Calculated properties

Compound	Case	Method	Remark	Result
H2F3⁻-mediated Si–N bond breaking in the Si(NHSiH3)(OH)2-NHSiH3 cluster model of silicon nitride in water	explicit solvation by 3 further H2O, 1 mol dm⁻³ etchant, by an associative mechanism	ωB97M-V/SMD//B3LYP-D4	this method missed its lab check	G(reactant complex) − G(separated reactants) at 25 °C 11.9 kJ mol⁻¹; G_rel of the Si–F bond-forming, H-transfer transition state TS1 (25 °C, zero at separated reactants) 50.4 kJ mol⁻¹; G(adduct intermediate) − G(separated reactants) at 25 °C -13.8 kJ mol⁻¹; relative free energy of TS2 at 25 °C (Si-N cleavage, separated reactants taken as zero) -6.2 kJ mol⁻¹; Gibbs free energy change from the separated reactants to the product complex at 25 °C -54.6 kJ mol⁻¹
aqueous-phase scission of the Si-O linkage by H2F3⁻ in the Si(CH3)(OH)2-OSi(OH)3 cluster representing an organosilicate low-κ dielectric	explicit solvation by 3 further H2O, 1 mol dm⁻³ etchant, by an associative mechanism	PBE0-D3(BJ)/SMD//B3LYP-D4	this method missed its lab check	G(reactant complex) − G(separated reactants) at 25 °C -5.2 kJ mol⁻¹; first transition-state Gibbs energy referenced to infinitely separated reactants (silicon–fluorine bond formation and 2 hydrogen transfers, 25 °C) 61.3 kJ mol⁻¹; G_rel of the 1st intermediate (adduct, T = 25 °C, referenced to separated reactants) 49.9 kJ mol⁻¹; second-intermediate free energy referenced to the free reactants (adduct, 25 °C) 46.1 kJ mol⁻¹; Gibbs energy ΔG of the Si–O bond-breaking transition state TS3 at 25 °C referenced to infinitely separated reactants 51.0 kJ mol⁻¹; Gibbs free energy change from the separated reactants to the product complex at 25 °C -9.3 kJ mol⁻¹
aqueous cleavage of the Si-O bond of Si(OSiH3)2(O⁻)-OSiH3 (a cluster model of SiO2 in an alkali) by OH⁻	explicit solvation by 3 further H2O, 1 mol dm⁻³ etchant, by an associative mechanism	r2SCAN-D4/SMD//B3LYP-D4	this method missed its lab check; continuum solvation is poor at so high a charge	G(reactant complex) − G(separated reactants) at 25 °C 20.2 kJ mol⁻¹; G_rel of the Si–O bond-forming, H-transfer transition state TS1 (25 °C, zero at separated reactants) 70.9 kJ mol⁻¹; G(adduct intermediate) − G(separated reactants) at 25 °C 29.5 kJ mol⁻¹; relative free energy of TS2 at 25 °C (Si-O cleavage, separated reactants taken as zero) 39.9 kJ mol⁻¹; Gibbs free energy change from the separated reactants to the product complex at 25 °C -19.3 kJ mol⁻¹
the aqueous cleavage of the Si-O bond of Si(OH)3-OSi(CH3)3 (a cluster model of a silylated oxide or low-k film) by HF2⁻	3 further explicit waters, etchant at 1 mol/L, associative path	LC-ωPBE-D3(BJ)/SMD//B3LYP-D4	this method missed its lab check	G(reactant complex) − G(separated reactants) at 25 °C 13.5 kJ mol⁻¹; G_rel of the Si–F bond-forming, H-transfer transition state TS1 (25 °C, zero at separated reactants) 89.4 kJ mol⁻¹; G(adduct intermediate) − G(separated reactants) at 25 °C 49.6 kJ mol⁻¹; Gibbs free energy change from the separated reactants to the product complex at 25 °C 18.2 kJ mol⁻¹
Si–H bond-breaking reaction of the model silicon cluster Si(SiH3)2(OH)-H with NH2O⁻ in water	explicit solvation by 3 further H2O, 1 mol dm⁻³ etchant, by an associative mechanism	r2SCAN-D4/SMD//B3LYP-D4	this method missed its lab check	G(reactant complex) − G(separated reactants) at 25 °C -23.2 kJ mol⁻¹; G_rel of the Si–O bond-forming, H-transfer transition state TS1 (25 °C, zero at separated reactants) 8.9 kJ mol⁻¹; G(adduct intermediate) − G(separated reactants) at 25 °C -8.1 kJ mol⁻¹; free energy of the second transition state (Si–H bond breaking with 2 hydrogen transfers) with respect to the isolated reactants at 25 °C 23.4 kJ mol⁻¹; Gibbs free energy change from the separated reactants to the product complex at 25 °C -88.1 kJ mol⁻¹
aqueous cleavage of the Si-Si bond of Si(NH2)3-SiH3 (a cluster model of silicon-rich nitride) by F⁻	explicit solvation by 3 further H2O, 1 mol dm⁻³ etchant, by an associative mechanism	r2SCAN-D4/SMD//B3LYP-D4	this method missed its lab check	G(reactant complex) − G(separated reactants) at 25 °C 25.1 kJ mol⁻¹; G(TS1) − G(separated reactants) for Si–F formation at 25 °C 54.3 kJ mol⁻¹; G_rel of the 1st intermediate (adduct, T = 25 °C, referenced to separated reactants) 37.7 kJ mol⁻¹; relative Gibbs energy of TS2 (Si-Si cleavage, 25 °C, separated reactants = 0) 55.8 kJ mol⁻¹; Gibbs free energy change at 25 °C from the separated reactants to the second intermediate, with the bond broken and a new group bonded to the central atom 28.0 kJ mol⁻¹; G(TS3, H transfer) − G(isolated reactants) at 25 °C 39.3 kJ mol⁻¹
SiF2-Si bond along an edge of a ten-atom silicon cage with H caps, as on Si(100), under aqueous H2O2/HF oxidation	nonconcerted oxidation, 3 additional explicit H₂O, 1 M preformed etchant complex	LC-ωPBE-D3(BJ)/SMD//B3LYP-D4	this method missed its lab check	G(reactant complex) − G(separated reactants) at 25 °C 30.2 kJ mol⁻¹; G(adduct intermediate) − G(separated reactants) at 25 °C 41.2 kJ mol⁻¹; G_rel of TS2 (Si–O formation + Si–Si scission + O–O scission + H transfer, 25 °C, zero at isolated reactants) 72.2 kJ mol⁻¹; Gibbs free energy change from the separated reactants to the product complex at 25 °C -503.1 kJ mol⁻¹
the aqueous cleavage of the Si-O bond of Si(OSiH3)2(O⁻)-OSiH3 (a cluster model of SiO2 in an alkali) by HF	3 further explicit waters, etchant at 1 mol/L, associative path	ωB97M-V/C-PCM//B3LYP-D4	this method missed its lab check	G(reactant complex) − G(separated reactants) at 25 °C -41.5 kJ mol⁻¹; G(TS1) − G(separated reactants) for Si–F formation at 25 °C -23.8 kJ mol⁻¹; G(adduct intermediate) − G(separated reactants) at 25 °C -41.8 kJ mol⁻¹; relative free energy of TS2 at 25 °C (Si-O cleavage, separated reactants taken as zero) 2.6 kJ mol⁻¹; Gibbs free energy change from the separated reactants to the product complex at 25 °C -31.2 kJ mol⁻¹